{"formula": "HfZrO4", "sg": "Pc", "case": "Al on Zr's site next to Ta on Hf's site, polar orthorhombic phase, Hf and Zr in alternate (001) planes, charge +1, spin 1/2, about C1 symmetry, nucleus: O with 1 Al at 1.98 Å, 1 Zr at 2.04 Å and 1 Hf at 2.15 Å, 2.43 Å from the atom with the most spin", "xc": "DD-PBE0 on HSE06 geometries", "remark": "a lower, rearranged state exists", "¹⁷O isotropic hyperfine coupling constant [MHz]": -23.7, "uniaxial hyperfine constant b of the oxygen-17 nucleus (A∥ = a + 2b) [MHz]": -22.4, "¹⁷O quadrupolar coupling constant CQ [MHz]": -1.57, "Voronoi atomic spin population ρ [electrons]": 0.133}
{"formula": "O-site C with added H close to the a-Al2O3/a-InGa3Zn2O8 interface", "case": "1.8 Å into the a-InGa3Zn2O8 from interface 1", "xc": "TASK", "remark": "one site in one model; a metastable level in HSE06; the glass itself may hold the carrier; includes a wider rearrangement of the stack; the same calculation in HSE06 missed its lab check", "defect level (0/-1) above EV of a-InGa3Zn2O8 [eV]": 1.95}